Simulation summary

Calculations on KHg4As3 in P4/mmm, No. 123 with r2SCAN meta-GGA yield a density of states within about 0.4 eV of the Fermi level of 0.305 states/eV per atom.
Calculations on LaTiGe (100) in P4/nmm, No. 129 (4.1 Å slab) with HSE06 hybrid DFT yield a density of states within about 0.2 eV of the Fermi level of 0.429 states/eV per atom, a spin polarisation near the Fermi level of -22.36 % and a largest spin moment on one atom of 1.057 μB.